Simulation summary

Q: What does hybrid DFT (HSE06) give for InB4N2As3 (R3m)?
A: The mean density of states in a window of roughly ±0.2 eV centred on EF is 0.091 states/eV per atom.

Task: estimate the hybrid DFT (HSE06) result for Ni7Au (Fm-3m) (remark: doubtful: the cells may be in different spin or electronic states, so their differences needn't come from the stated change).
Answer: mean density of states in a window of roughly ±0.2 eV centred on EF 0.213 states/eV per atom, spin polarization near the Fermi level 16.26 % and highest spin magnetic moment among all atomic sites 1.188 Bohr magnetons

Task: estimate the hybrid DFT (HSE06) result for IrPdZnGa (F-43m).
Answer: mean density of states in a window of roughly ±0.2 eV centred on EF 0.309 states/eV per atom and Fermi-surface average of vF 7.317 10⁵ m/s

Q: What does hybrid DFT (HSE06) give for ZrTiAg (I4mm) (uniaxially strained by +2% along [100], zero transverse strain)?
A: The mean density of states in a window of roughly ±0.2 eV centred on EF is 0.361 states/eV per atom, the Fermi-surface average of vF is 5.031 10⁵ m/s, the E_strained − E_unstrained is 4.012 meV per atom and the σ_uniaxial (tensile > 0) is 3.367 GPa.

Q: What does HSEsol give for Zr2TaIr (P42/mmc)?
A: The mean density of states in a window of roughly ±0.2 eV centred on EF is 0.778 states/eV per atom.

Task: estimate the DFT (r2SCAN) result for Ni3Zn (P4/mmm).
Answer: mean density of states in a window of roughly ±0.2 eV centred on EF 0.896 states/eV per atom, Fermi-surface average of vF 3.056 10⁵ m/s, spin polarization near the Fermi level -63.51 % and highest spin magnetic moment among all atomic sites 0.848 Bohr magnetons

Task: estimate the DFT (r2SCAN) result for LaPd2Pt2Ag (Imm2).
Answer: mean density of states in a window of roughly ±0.2 eV centred on EF 0.748 states/eV per atom, Hill shear modulus 53.17 GPa, Hill-averaged Young's modulus 142.4 GPa, polycrystalline Poisson's ratio ν (Hill average) 0.339, polycrystalline longitudinal sound velocity 4.141 km/s and S-wave velocity of the polycrystalline material 2.043 km/s

Q: What does DFT-PBEsol give for ZrMo2AlN4 (P3m1) (on the lattice of WMo2AlN4)?
A: The mean density of states in a window of roughly ±0.2 eV centred on EF is 0.515 states/eV per atom.

Task: estimate the r2SCAN+D3(BJ) result for 2H-NbSe2 (P63/mmc).
Answer: mean density of states in a window of roughly ±0.2 eV centred on EF 0.927 states/eV per atom

Q: What does rMS-RPBEl give for Sc4Au3In (R-3m) (at 4.5 GPa)?
A: The mean density of states in a window of roughly ±0.2 eV centred on EF is 0.639 states/eV per atom.

Q: What does hybrid DFT (HSE06) give for Lu2AuZn (Pm) (constrained to the Y2AuZn lattice)?
A: The mean density of states in a window of roughly ±0.2 eV centred on EF is 0.438 states/eV per atom and the Fermi-surface average of vF is 4.307 10⁵ m/s.

Task: estimate the BLYP result for Ru2CoAl4 (R-3m) (+1% uniaxial strain along [11-20]).
Answer: mean density of states in a window of roughly ±0.2 eV centred on EF 0.500 states/eV per atom